Crystal  Method  Theoretical band gap [eV]
hexagonal antiperovskite Ba$_{3}$SbN  HSE06  1.5